DFT results

Task: estimate the RPBE//rev-vdW-DF2 result for adsorbed AlCl3 on the Al-terminated (100) surface of RuAl at a preadsorbed Al coverage of 14.9 atoms nm⁻² (1.07 nm² cell) (remark: the same calculation in rev-vdW-DF2 missed its lab check on clean surfaces; the layer is metastable).
Answer: energy of adsorption (negative = exothermic) -0.79 eV and coverage-induced change in adsorption energy from the clean surface (positive if weaker) 0.89 eV

Q: What does rev-vdW-DF2 give for Mo(acac)3 adsorbed on Mo(110) precovered with 6.8 NH per nm² (1.75 nm² cell, acac: acetylacetonate) (remark: this method missed its lab check on clean surfaces)?
A: The energy of adsorption (negative = exothermic) is -4.25 eV and the coverage-induced change in adsorption energy from the clean surface (positive if weaker) is 2.58 eV.

Q: What does RPBE//rev-vdW-DF2 give for further Cl atom added to Ru(0001) with an existing Cl coverage of 5.9 atoms nm⁻² (1.02 nm² cell) (remark: the same calculation in rev-vdW-DF2 missed its lab check on clean surfaces)?
A: The energy of adsorption (negative = exothermic) is -2.76 eV and the coverage-induced change in adsorption energy from the clean surface (positive if weaker) is 0.63 eV.

Task: estimate the HSE06-D3//r2SCAN+rVV10 result for GaEt3 adsorbed on bare monoclinic HfO2(001) (coverage 0.95 per nm², intact) (remark: not checked against measurements; the surface is metastable, as it has a lower form).
Answer: adsorption energy, defined as E(adsorbate/surface) − E(surface) − E(free adsorbate) -2.04 eV

Task: estimate the RPBE//rev-vdW-DF2 result for cyclo[CH2CH2CH2CH2CH2CH2] adsorbed on Rh(100) (remark: the same calculation in rev-vdW-DF2 missed its lab check).
Answer: energy of adsorption (negative = exothermic) 0.32 eV and formation energy ΔE$_f$ with respect to gaseous CH$_4$ and H$_2$ 5.04 eV

Q: What does HSE06-D3//r2SCAN+rVV10 give for Zr(NMe2)4 adsorbed on bare α-quartz SiO2(0001), closed by siloxane bridges (coverage 0.70 per nm², intact) (remark: not checked against measurements)?
A: The adsorption energy, defined as E(adsorbate/surface) − E(surface) − E(free adsorbate) is -0.80 eV.